DFT results

| crystal | case | functional | remark | ⁶⁷Zn quadrupolar coupling constant C_Q [MHz] |
|---|---|---|---|---|
| a-InGaZnO₄ cooled at a rate of 3 × 10¹² K/s | Zn atom (bonded to 4 O; 3.90 Å from the defect) at an O vacancy (charge 0; the missing O was bonded to 1 In, 1 Ga and 2 Zn; nearest metals In at 1.5 Å, Ga at 1.8 Å, Zn at 2.2 Å, Zn at 2.7 Å and Ga at 3.5 Å) | HSE06 on r2SCAN geometries | such values missed their lab check; a learned potential made the glass; includes a lasting rearrangement of the glass | 21.8 |